First-principles data

compound & space group & case & functional & DMFT magnetic-ion character of the band-edge states (lesser of the two edge values, 0 if there is no gap or a broad band defines it) [%] \\
\hline
Ca2Mn5Al3 & I4/mmm & double counting: fixed, kelvin: 600 & PBEsol+DMFT at 600 K with a fixed double counting & 0.0 \\